Ca₅PdCd₄ (P4/mmm) / PET-OMAD-S (machine-learned potential) / Hill-averaged shear modulus GH: 19.69 GPa / polycrystalline Young's modulus (Hill): 50.73 GPa / stiffness matrix element C11: 58.39 GPa / stiffness matrix element C12: 30.86 GPa / stiffness matrix element C13: 31.99 GPa / stiffness matrix element C33: 53.05 GPa
Nb4SnC3 (P63/mmc) / TM / DOS near EF (about ±0.4 eV): 0.420 states/eV per atom